## single F-for-O substitution in an amorphous oxide with cation composition In:Ga:Zn = 4:2:3
DD-PBE0 results
remark: a learned potential made the glass; not checked against measurements; a lower hop is often missed; one hop doesn't show how mobile it is
standard deviation over sites of the lowest single-hop barrier (charge +1, F moves to another place): 0.37 eV

## substitutional fluorine impurity (F_O) in an amorphous oxide of Ga and Zn in the atomic ratio 1:1
DFT-r2SCAN results
remark: a learned potential made the glass; not checked against measurements; a lower hop is often missed; one hop doesn't show how mobile it is
standard deviation over sites of the lowest single-hop barrier (charge +1, F moves to another place): 0.42 eV

## an O vacancy in amorphous Ga-Zn oxide (Ga:Zn = 5:1)
DFT-r2SCAN results
remark: a learned potential made the glass; not checked against measurements
standard deviation over sites of the lowest single-hop barrier (charge +2, the vacancy moves): 0.35 eV

## V_O in amorphous In-Ga-Zn-O (In:Ga:Zn = 1:4:1 at. ratio)
HISS results
remark: a learned potential made the glass; not checked against measurements
standard deviation over sites of the lowest single-hop barrier (charge +2, the vacancy moves): 0.32 eV